DFT results

| compound | space group | system | method | remark | result |
|---|---|---|---|---|---|
| ordered BiTe0.5Se0.5 | P3m1 | uniaxially strained by -4.5% along [1-100] | PET-MAD-S 1.6+D3(BJ) (machine-learned potential) | - | energy difference ΔE with respect to the unstrained lattice 8.630 meV/atom; uniaxial tensile stress (negative in compression) -1.847 GPa |
| cubic perovskite LaAlO3 | - | uniaxial ε_[110] = +2%, ε⊥ = 0 | PET-OMAD-S (machine-learned potential) | - | energy difference ΔE with respect to the unstrained lattice 5.082 meV/atom; uniaxial tensile stress (negative in compression) 7.142 GPa |
| ZrSnTe4 | - | sheet, +1% biaxial strain in its plane | PBE | - | energy difference ΔE with respect to the unstrained lattice 1.167 meV/atom; average in-plane stress (tensile positive) 0.499 N/m |
| CdHgSSe | P3m1 | +1.6% uniaxial strain along [0001] | r²SCAN | - | energy difference ΔE with respect to the unstrained lattice 1.305 meV/atom; uniaxial tensile stress (negative in compression) 1.020 GPa |
| A-La2O3 | - | uniaxially strained by -1.5% along [1-100] | MACE-MPA-0 (machine-learned potential) | - | energy difference ΔE with respect to the unstrained lattice 0.677 meV/atom; uniaxial tensile stress (negative in compression) -0.899 GPa |
| Zr2InC MAX phase | P63/mmc | biaxially strained by +2% in the (0001) plane | LDA | - | energy difference ΔE with respect to the unstrained lattice 11.91 meV/atom; ⟨σ∥⟩ (tension positive) 5.782 GPa |
| ordered ScIn0.5Ga0.5O3 | P-3m1 | uniaxially strained by +1.5% along [0001] | SevenNet-l3i5 (machine-learned potential) | - | energy difference ΔE with respect to the unstrained lattice 1.885 meV/atom; uniaxial tensile stress (negative in compression) 3.192 GPa |
| ordered Ge0.25Si0.75 | Pmn21 | +1.5% biaxial strain in (001), no Poisson relaxation | MACE-MPA-0 (machine-learned potential) | - | energy difference ΔE with respect to the unstrained lattice 5.199 meV/atom; ⟨σ∥⟩ (tension positive) 2.560 GPa |
| CdI2-type HfSe2 | - | biaxially strained by -3% in the (0001) plane | PET-OMat-S+D3(BJ) (machine-learned potential) | - | energy difference ΔE with respect to the unstrained lattice 18.95 meV/atom; ⟨σ∥⟩ (tension positive) -4.210 GPa |
| ordered Sr0.5Ca0.5TiO3 | Cmcm | biaxially strained by -1% in the (001) plane | CHGNet 0.3.0+D3(BJ) (machine-learned potential) | - | energy difference ΔE with respect to the unstrained lattice 2.033 meV/atom; ⟨σ∥⟩ (tension positive) -2.894 GPa |
| Zn3S2Se | C222 | uniaxially strained by -1.2% along [010] | PBE | - | energy difference ΔE with respect to the unstrained lattice 0.968 meV/atom; uniaxial tensile stress (negative in compression) -1.045 GPa |
| Zn2SnGeO6 | R3 | +0.8% biaxial strain in the (10-10) plane | rigid-ion Morse (force field) | - | energy difference ΔE with respect to the unstrained lattice 1.592 meV/atom; ⟨σ∥⟩ (tension positive) 3.097 GPa |
| ZrTa2W3C6 | Cm | uniaxially strained by -0.8% along [010] | PET-OMat-S (machine-learned potential) | - | energy difference ΔE with respect to the unstrained lattice 0.795 meV/atom; uniaxial tensile stress (negative in compression) -3.007 GPa |
| Zr3Sc | Pm-3m | +1.12% shear, axes [110] and [001] | PBEsol | doubtful: it includes the strain energy of another functional's geometry | energy difference ΔE with respect to the unstrained lattice 0.387 meV/atom |
| KTiPCl | R3m | uniaxially strained by -1.5% along [0001] | PET-OMat-S (machine-learned potential) | - | energy difference ΔE with respect to the unstrained lattice 0.947 meV/atom; uniaxial tensile stress (negative in compression) -0.855 GPa |
| TiMo | Cmmm | +2.4% shear, axes [100] and [010] | EAM (force field) | doubtful: it relaxed to a cell whose proportions differ from the given one's by over 8% | energy difference ΔE with respect to the unstrained lattice 2.771 meV/atom; shear stress 2.242 GPa |
| GaTaO4 | Cmc21 | biaxially strained by -2% in the (010) plane | PET-OMat-S (machine-learned potential) | - | energy difference ΔE with respect to the unstrained lattice 6.074 meV/atom; ⟨σ∥⟩ (tension positive) -3.875 GPa |
| cubic perovskite BaMoO3 | - | biaxially strained by +1% in the (110) plane | vdW-DF-C09 | - | energy difference ΔE with respect to the unstrained lattice 2.729 meV/atom; ⟨σ∥⟩ (tension positive) 3.310 GPa |
| FeCo3PtNi3 | Pmm2 | uniaxially strained by -1.2% along [010] | EAM (force field) | - | energy difference ΔE with respect to the unstrained lattice 1.316 meV/atom; uniaxial tensile stress (negative in compression) -3.095 GPa |
| CsRbPdIBr5 | Imm2 | +4.5% shear, axes [010] and [100] | PBEsol | - | energy difference ΔE with respect to the unstrained lattice 1.384 meV/atom; shear stress 0.301 GPa |
| Pt5InP | P4/mmm | biaxially strained by -0.75% in the (001) plane | MACE-MPA-0 (machine-learned potential) | - | energy difference ΔE with respect to the unstrained lattice 1.670 meV/atom; ⟨σ∥⟩ (tension positive) -2.269 GPa |
| NiAg3 | P4/mmm | uniaxially strained by -1% along [110] | EAM (force field) | - | energy difference ΔE with respect to the unstrained lattice 0.298 meV/atom; uniaxial tensile stress (negative in compression) -0.591 GPa |
| ordered Zr0.75Ti0.25O2 | I-42m | biaxially strained by +1% in the (110) plane | rigid-ion Morse (force field) | - | energy difference ΔE with respect to the unstrained lattice 2.174 meV/atom; ⟨σ∥⟩ (tension positive) 3.028 GPa |
| ordered Sn0.5Si0.5O2 | F222 | biaxially strained by -1% in the (001) plane | rigid-ion Morse (force field) | - | energy difference ΔE with respect to the unstrained lattice 0.809 meV/atom; ⟨σ∥⟩ (tension positive) -0.697 GPa |
| SnPb2Si3Ge6 | P31m | -2.4% biaxial strain in the (0001) plane, other dimensions held | MS2 | - | energy difference ΔE with respect to the unstrained lattice 14.94 meV/atom; ⟨σ∥⟩ (tension positive) -3.973 GPa |
| MgCoO2 | Pmmm | +2% biaxial strain in the (100) plane, other dimensions held | PET-OMat-S (machine-learned potential) | - | energy difference ΔE with respect to the unstrained lattice 8.560 meV/atom; ⟨σ∥⟩ (tension positive) 6.772 GPa |
| Fe9CoPd2 | P4/mmm | +1.5% biaxial strain in (001), no Poisson relaxation | EAM (force field) | - | energy difference ΔE with respect to the unstrained lattice 6.384 meV/atom; ⟨σ∥⟩ (tension positive) 5.461 GPa |
| HfZr2TiO8 | I-42m | -3% biaxial strain in the (110) plane, other dimensions held | PBEsol | - | energy difference ΔE with respect to the unstrained lattice 26.23 meV/atom; ⟨σ∥⟩ (tension positive) -13.92 GPa |
| Hf2TiS3Se3 | Cm | biaxially strained by -1.5% in the (001) plane | r2SCAN+D3(BJ) | - | energy difference ΔE with respect to the unstrained lattice 5.717 meV/atom; ⟨σ∥⟩ (tension positive) -2.608 GPa |
| rock-salt BaTe | - | uniaxially strained by -2.4% along [001] | PBE | - | energy difference ΔE with respect to the unstrained lattice 5.805 meV/atom; uniaxial tensile stress (negative in compression) -1.821 GPa |
| wurtzite ZnO | P63mc | uniaxial ε_[1-100] = +1.6%, ε⊥ = 0 | PBE+U | - | energy difference ΔE with respect to the unstrained lattice 1.407 meV/atom; uniaxial tensile stress (negative in compression) 3.135 GPa |
| W2Mo | Fmmm | uniaxially strained by +1.5% along [010] | PET-MAD-S 1.6 (machine-learned potential) | - | energy difference ΔE with respect to the unstrained lattice 3.292 meV/atom; uniaxial tensile stress (negative in compression) 4.412 GPa |